| Formula | Theory | Remark | Result |
|---|---|---|---|
| Hf_Mo in free-standing monolayer 2H-MoS2 | HSE06 | a lower bound, as the guest's own compounds aren't counted; not checked against measurements | E^f[D^0] at the Mo-rich limit, with hcp Hf as the Hf reservoir -0.07 eV; E^f[D^0] at the S-rich limit, with hcp Hf as the Hf reservoir -2.99 eV |
| tin atom replacing tungsten next to a missing selenium atom in a free-standing 2H-WSe2 monolayer | r²SCAN+rVV10 | a lower bound, as the guest's own compounds aren't counted; not checked against measurements | E_form (neutral, W-rich, α-Sn reservoir) 5.02 eV; E_form (neutral, Se-rich, α-Sn reservoir) 4.21 eV |